Computed values

MgLi2SiTe4 (space group I-42m) by DFT-LDA (remark: doubtful: it includes the strain energy of another functional's geometry) -> heat of formation -0.59 eV atom⁻¹
Sn6H16O4P2 (space group P-1), (100) in-plane biaxial strain of +1.5% by r2SCAN meta-GGA -> me* 0.60 m0
Ca2NCl (space group R-3m), +1.5% shear strain between [1-100] and [11-20] by DFT (PBEsol) -> lowest ω_opt(Γ) (< 0 if imaginary) 127.8 cm-1, orientationally averaged electronic relative permittivity εr,∞ 4.744, orientationally averaged refractive index in the long-wavelength limit 2.178
RuCo2Pt4Ni (space group P2/m) by PET-OMat-S (machine-learned potential) -> bulk modulus 196 GPa